DFT results

We ran PBEsol on hafnium replacing indium (HfIn) in ordered In0.75Ga0.25N (P-43m) (sublattice concentration 1/12) and found that its cell parameter a is 4.863 angstrom, its average distance from the dopant site to its 4 nearest neighbors is 2.062 angstrom and its relative change in mean atomic volume is 0.390 %.